Crystal	Symmetry	Method	V/N [Å3/atom]
La2ThS4	I-42d	r²SCAN	23.3
YSiB	P-6m2, no. 187	r²SCAN	15.1